{"formula": "BiGaIn", "sg": "P21/m", "xc": "r²SCAN+rVV10", "energy of formation [eV per atom]": 0.06}